First-principles data

Formula	Case	Functional	Remark	Highest Γ-point phonon frequency [1/cm]
AuCu3-type In$_3$Sc	uniaxial [111] strain of -2.4%	PET-OMat-S (machine-learned potential)	without LO-TO splitting	186